Computed values

formula & space group & method & saturation magnetisation μ_0M_s [T] & spin polarisation P(EF) [%] \\
\hline
NaTi5Se8 & C2/m & r²SCAN & 0.15 & 36 \\